Simulation summary

Q: What does HSE06 without spin-orbit coupling, averaged at 300 K, over all directions give for Cd2OSe in #122 (carriers: holes)?
A: The average effective mass of holes in HSE06 neglecting spin–orbit interaction is 1.23 m_0.

Q: What does HSE06 without spin-orbit coupling, averaged at 300 K, over all directions give for Ca2VN3 in #15 (carriers: holes)?
A: The average effective mass of holes in HSE06 neglecting spin–orbit interaction is 1.40 m_0.